HSE06 ΔSCF on r2SCAN geometries predicts that a Zn atom (neighbours O at 1.80, 1.88 and 2.09 Å; nearest metal Ga at 2.83 Å; 2.53 Å from the defect) at an O vacancy (charge +2; the missing O was bonded to 1 In and 2 Zn; nearest metals In at 2.3 Å, Zn at 2.5 Å, Zn at 2.8 Å, Ga at 3.2 Å and Ga at 3.4 Å) in a-InGaZnO$_4$ at a low density of 4.75 g/cm³ (remark: not checked against measurements; a learned potential made the glass; without the cell's charged background, about 0.2 eV higher per unit of positive charge) has an E$_B$(Zn 2p) − ⟨E$_B$(Zn 2p, defect-free film)⟩ of 1.71 eV.